First-principles data

Formula; Case; Method; Remark; Isotropic part of the 29Si hyperfine tensor at the atom with the largest spin, charge state +2 [MHz]
V_N + 2H defect close to the Si₃N₄/Si(001) interface; within non-crystalline Si₃N₄, 2.1 Å from interface no. 1; HSE; "one site in one model; the passivant doesn't stay bonded at the defect; this method missed its lab check"; -756.7